Computed values

Q: What does rev-vdW-DF2 give for Zn substituting for Al at the coincidence interface of Al-terminated θ-CuAl2(001) with two sheets of graphene (one solute atom per 1.08 nm², matched at 3:20 surface cells, rotated by 15°, graphene strained by 3.5% and -0.4%) (remark: not checked against measurements; an idealized interface, with no sites tried inside the graphene)?
A: The segregation energy from a substitutional site in bulk CuAl2 (negative if bound) (most stable site) is -0.21 eV.